Calculated properties

| Formula | Case | Functional | Remark | C_Q (e²qQ/h) of ¹⁷O [MHz] | Electric-field-gradient (EFG) asymmetry η |
|---|---|---|---|---|---|
| amorphous InGaZnO4 (cooled at 3 K/ps) | O atom (bonded to 2 In, 1 Ga and 1 Zn at 1.85 to 2.38 Å), defect-free, quenched sample 8 | r2SCAN | such values missed their lab check; a learned potential made the glass | -1.67 | 0.14 |